K$_2$Mn$_4$FeAlO$_{12}$ (C2/m); r2SCAN+U (remark: the magnetic order is undecided); largest atomic moment: 3.95 μB; magnetisation: 0.30 T; lead of parallel spins over the best other order: -25 meV per magnetic atom
Cs$_4$Li$_3$Fe$_2$Cr$_3$O$_{16}$ (P3); r2SCAN+U; largest atomic moment: 3.62 μB; magnetisation: 0.02 T; lead of parallel spins over the best other order: -253 meV per magnetic atom